DFT results

Calculations on Au2Mg (space group P63/mmc) with sX-LDA yield a calculated band gap of 0.0 eV.